With PBEsol + Landauer transport, we obtain for Ni at the Σ3 (111)[1-10] symmetric tilt grain boundary in bcc Mo (substituting for Mo, 5.82 solute atoms per nm²) (remark: the same calculation in r2SCAN missed its lab check on pure metals' clean boundaries) a solute-induced increase in specific grain boundary resistance of -0.146 fΩ m², an areal resistance of 0.624 fΩ m², a mean electron reflectivity of 43.8 % and a Landauer conductance per unit area of 0.7024 ×10¹⁵ S/m². Calculations on the W-doped (112̄1)[11̄00] symmetric tilt grain boundary in hcp Ru (dopant on Ru site, 4.77 dopant atoms/nm²) with LAK + Landauer transport (remark: the same calculation in r2SCAN missed its lab check on pure metals' clean boundaries; may not be converged) yield a solute-induced increase in specific grain boundary resistance of 0.131 fΩ m², an areal resistance of 0.529 fΩ m², a mean electron reflectivity of 45.4 % and a Landauer conductance per unit area of 0.8586 ×10¹⁵ S/m². Calculations on zinc at the symmetric [11̄0] tilt boundary Σ3 (112) of fcc copper (dopant on Cu site, 6.39 dopant atoms/nm²) with LAK + Landauer transport (remark: the same calculation in r2SCAN missed its lab check on pure metals' clean boundaries; may not be converged) yield a solute-induced increase in specific grain boundary resistance of 0.060 fΩ m², an areal resistance of 0.169 fΩ m², a mean electron reflectivity of 16.0 % and a Landauer conductance per unit area of 0.9455 ×10¹⁵ S/m². With PBEsol with spin–orbit coupling + Landauer transport, we obtain for fluorine at the Σ5 [001](210) symmetrical tilt grain boundary in fcc iridium (dopant on Ir site, 6.05 dopant atoms/nm²) (remark: the same calculation in r2SCAN missed its lab check on pure metals' clean boundaries; the solute changed the boundary's structure) a solute-induced increase in specific grain boundary resistance of 0.282 fΩ m², an areal resistance of 0.781 fΩ m², a mean electron reflectivity of 60.4 % and a Landauer conductance per unit area of 0.7740 ×10¹⁵ S/m². With LAK + Landauer transport, we obtain for P substituting for Al at the Σ5 (310)[001] symmetric tilt grain boundary in CsCl-type NiAl (1.29 solute atoms per nm²) (remark: the same calculation in r2SCAN missed its lab check on pure metals' clean boundaries; may not be converged) a solute-induced increase in specific grain boundary resistance of 0.144 fΩ m², an areal resistance of 0.739 fΩ m², a mean electron reflectivity of 42.4 % and a Landauer conductance per unit area of 0.5741 ×10¹⁵ S/m². Calculations on C (interstitial) at a grain boundary in RuAl (CsCl prototype, symmetric tilt, Σ5 (210)[001]) (0.84 solutes per nm² of boundary) with r2SCAN + Landauer transport (remark: this method missed its lab check on pure metals' clean boundaries; may not be converged) yield a solute-induced increase in specific grain boundary resistance of 0.17 fΩ m², an areal resistance of 1.98 fΩ m², a mean electron reflectivity of 72.5 % and a Landauer conductance per unit area of 0.3669 ×10¹⁵ S/m². Calculations on the fcc Rh Σ3(111)[11̄0] symmetric tilt GB (coherent twin) with S solute (dopant on Rh site, 1.33 dopant atoms/nm²) with LAK + Landauer transport (remark: the same calculation in r2SCAN missed its lab check on pure metals' clean boundaries; may not be converged) yield a solute-induced increase in specific grain boundary resistance of 0.0991 fΩ m², an areal resistance of 0.166 fΩ m², a mean electron reflectivity of 27.1 % and a Landauer conductance per unit area of 1.631 ×10¹⁵ S/m².